Simulation summary

We ran optB88-vdW on FePt2Ni (Pmmm) and found that its average volume per atom is 13.7 Å3/atom.
We ran DFT-LDA on CuSiC (F-43m, #216) and found that its DOS near E<sub>F</sub> (about ±0.2 eV) is 0.475 states/eV per atom and its average band velocity magnitude at E<sub>F</sub> is 6.302 10⁵ m/s.
When Zn<sub>5</sub>CdS<sub>6</sub> (R3m, #160) (ε_[0001] = +2%, uniaxial) is calculated with MACE-MPA-0 (machine-learned potential), the average volume per atom is 21.4 Å3/atom.
When lithium niobite (NbLiO<sub>2</sub>) is calculated with DFT (PBEsol), the computed E<sub>g</sub> is 1.66 eV.
We ran PET-MAD-S 1.6 (machine-learned potential) on GaBaLiF<sub>6</sub> (P-31m, #162) and found that its ΔE<sub>f</sub> is -3.15 eV/atom.
We ran GFN1-xTB (tight binding) on MoW<sub>3</sub>S<sub>6</sub>Se<sub>2</sub> (P3m1, #156) and found that its average volume per atom is 17.5 Å3/atom.
When CoSi (P6<sub>3</sub>/mmc, #194) is calculated with DFT (PBEsol), the ΔE<sub>f</sub> is -0.46 eV/atom. As measured, CoSi (P213) has a formation enthalpy of -100 kJ/mol (298 K).
We ran rev-vdW-DF2 on W<sub>4</sub>S<sub>3</sub>Se<sub>4</sub>Te (Cm, #8) and found that its hole conductivity effective mass (directional harmonic mean) is 0.932 m₀.